HSE06 with spin–orbit coupling run on Y₂Se₃ (yttrium(III) selenide) (space group C2/m, monoclinic), p-type transport finished: max. power factor/τ (T = 300 K) = 5.3 ×10¹⁰ W/(m K² s), max. power factor/τ (T = 600 K) = 14 ×10¹⁰ W/(m K² s), max. power factor/τ (T = 900 K) = 25 ×10¹⁰ W/(m K² s)
r2SCAN with spin–orbit coupling run on fergusonite yttrium niobate, n-type carriers finished: max. power factor/τ (T = 300 K) = 18 ×10¹⁰ W/(m K² s), max. power factor/τ (T = 600 K) = 36 ×10¹⁰ W/(m K² s), max. power factor/τ (T = 900 K) = 41 ×10¹⁰ W/(m K² s)
r2SCAN with spin–orbit coupling run on Pb5Zr3Ti2O15 (space group Cmm2), electrons finished: max. power factor/τ (T = 300 K) = 8.4 ×10¹⁰ W/(m K² s), max. power factor/τ (T = 600 K) = 18 ×10¹⁰ W/(m K² s), max. power factor/τ (T = 900 K) = 25 ×10¹⁰ W/(m K² s)
HSE06 with spin–orbit coupling run on Nb12WO33 (space group C2), holes (remark: The holes are so heavy that they may hop rather than move in bands, which the calculation assumes) finished: max. power factor/τ (T = 300 K) = 4.3 ×10¹⁰ W/(m K² s), max. power factor/τ (T = 600 K) = 8.2 ×10¹⁰ W/(m K² s), max. power factor/τ (T = 900 K) = 11 ×10¹⁰ W/(m K² s)
HSE06 with spin–orbit coupling run on β-yttrium fluoride, p-type transport (remark: The holes are so heavy that they may hop rather than move in bands, which the calculation assumes) finished: max. power factor/τ (T = 300 K) = 17 ×10¹⁰ W/(m K² s), max. power factor/τ (T = 600 K) = 17 ×10¹⁰ W/(m K² s), max. power factor/τ (T = 900 K) = 17 ×10¹⁰ W/(m K² s)
HSE06 with spin–orbit coupling run on ZrHfON₂ (space group I4mm, tetragonal), p-type transport finished: max. power factor/τ (T = 300 K) = 46 ×10¹⁰ W/(m K² s), max. power factor/τ (T = 600 K) = 89 ×10¹⁰ W/(m K² s), max. power factor/τ (T = 900 K) = 130 ×10¹⁰ W/(m K² s)
r2SCAN with spin–orbit coupling run on HfGa₂Ba₃O₈ (space group P3̄m1, trigonal), n-type carriers finished: max. power factor/τ (T = 300 K) = 2.7 ×10¹⁰ W/(m K² s), max. power factor/τ (T = 600 K) = 7.2 ×10¹⁰ W/(m K² s), max. power factor/τ (T = 900 K) = 16 ×10¹⁰ W/(m K² s)
r2SCAN with spin–orbit coupling run on low-temperature lithium arsenate, p-type transport finished: max. power factor/τ (T = 300 K) = 10 ×10¹⁰ W/(m K² s), max. power factor/τ (T = 600 K) = 15 ×10¹⁰ W/(m K² s), max. power factor/τ (T = 900 K) = 15 ×10¹⁰ W/(m K² s)
r2SCAN with spin–orbit coupling run on CuLuS₂ (space group P3m1, trigonal), n-type carriers finished: max. power factor/τ (T = 300 K) = 27 ×10¹⁰ W/(m K² s), max. power factor/τ (T = 600 K) = 72 ×10¹⁰ W/(m K² s), max. power factor/τ (T = 900 K) = 110 ×10¹⁰ W/(m K² s)
HSE06 with spin–orbit coupling run on Au2O3 (space group Fdd2), electrons finished: max. power factor/τ (T = 300 K) = 12 ×10¹⁰ W/(m K² s), max. power factor/τ (T = 600 K) = 30 ×10¹⁰ W/(m K² s), max. power factor/τ (T = 900 K) = 42 ×10¹⁰ W/(m K² s)
HSE06 hybrid DFT run on rock salt terbium arsenide, n-type carriers finished: max. power factor/τ (T = 300 K) = 2.0 ×10¹⁰ W/(m K² s), max. power factor/τ (T = 600 K) = 7.7 ×10¹⁰ W/(m K² s), max. power factor/τ (T = 900 K) = 16 ×10¹⁰ W/(m K² s)
HSE06 with spin–orbit coupling run on Sc2S3 (space group C2/m), electrons finished: max. power factor/τ (T = 300 K) = 11 ×10¹⁰ W/(m K² s), max. power factor/τ (T = 600 K) = 30 ×10¹⁰ W/(m K² s), max. power factor/τ (T = 900 K) = 48 ×10¹⁰ W/(m K² s)
r2SCAN with spin–orbit coupling run on 6R-CaGe2 (space group R-3m), electrons (remark: The undoped crystal's own electrons and holes change the coefficient by 10 μV/K or more up to 10²¹ per cm³ at 300 K, up to 10²¹ at 600 K and up to 10²¹ at 900 K, and the second set's often at heavier doping and lower temperature too. Those values hang on the overlap, and on giving electrons and holes the same relaxation time. r2SCAN can close a real gap. HSE06 gives these bands no gap) finished: max. power factor/τ (T = 300 K) = 14 ×10¹⁰ W/(m K² s), max. power factor/τ (T = 600 K) = 52 ×10¹⁰ W/(m K² s), max. power factor/τ (T = 900 K) = 93 ×10¹⁰ W/(m K² s)
r2SCAN with spin–orbit coupling run on Sr2P4O12·6H2O (space group P-1), holes (remark: The holes are so heavy that they may hop rather than move in bands, which the calculation assumes) finished: max. power factor/τ (T = 300 K) = 3.5 ×10¹⁰ W/(m K² s), max. power factor/τ (T = 600 K) = 3.9 ×10¹⁰ W/(m K² s), max. power factor/τ (T = 900 K) = 4.0 ×10¹⁰ W/(m K² s)
HSE06 with spin–orbit coupling run on InZnBiS₄ (space group Imma, orthorhombic), p-type transport finished: max. power factor/τ (T = 300 K) = 27 ×10¹⁰ W/(m K² s), max. power factor/τ (T = 600 K) = 51 ×10¹⁰ W/(m K² s), max. power factor/τ (T = 900 K) = 67 ×10¹⁰ W/(m K² s)
r2SCAN with spin–orbit coupling run on Si₇C (space group P4̄3m, cubic), p-type transport (remark: The undoped crystal's own electrons and holes change the coefficient by 10 μV/K or more up to 10²⁰ per cm³ at 300 K, up to 10²⁰ at 600 K and up to 10²⁰ at 900 K, and the second set's often at heavier doping and lower temperature too. Those values hang on the overlap, and on giving electrons and holes the same relaxation time. r2SCAN can close a real gap. HSE06 gives these bands a gap of 0.20 eV) finished: max. power factor/τ (T = 300 K) = 11 ×10¹⁰ W/(m K² s), max. power factor/τ (T = 600 K) = 39 ×10¹⁰ W/(m K² s), max. power factor/τ (T = 900 K) = 81 ×10¹⁰ W/(m K² s)